Q: What does optB88-vdW//rev-vdW-DF2 give for H atom transfer from adsorbed CH3NH to the Si-terminated (112) surface of tetragonal MoSi2, leaving CH3N* (remark: not checked against measurements)?
A: The reaction energy (each species adsorbed separately) is -0.20 eV.

Task: estimate the HSE06 ΔSCF on r²SCAN+rVV10 geometries result for a C atom (bonded to 3 H and Al; one of 2 alike) of intact adsorbed AlMe2Cl on bare MgO(100) (coverage 0.71 per nm²) (remark: not checked against measurements).
Answer: core-level C 1s binding-energy shift (relative to C bonded to 3 H and Al in gaseous AlMe2Cl) -2.08 eV